First-principles data

Formula; Symmetry; System; Functional; Result
TaNbCo6; P-6m2, hexagonal; -; DFT-PBEsol; density of states within about 0.2 eV of the Fermi level 0.946 states/eV per atom
Pd2AuAg; C2/m, monoclinic; under 5 GPa pressure; PET-OMat-S (machine-learned potential); volume 16 Å³/atom
Pb2FeNbO6; P4/mmm, tetragonal; -; DFT-PBEsol; net magnetic moment 0.3 μB/atom
Cd2ZnSeTe2; P3m1, trigonal; ε_biax = -0.75% in the (0001) plane; HSE06@PBE; calculated band gap 1.1 eV